CoCu₅ (P4/mmm, No. 123) by MACE-MPA-0 (machine-learned potential) → bulk modulus 138 GPa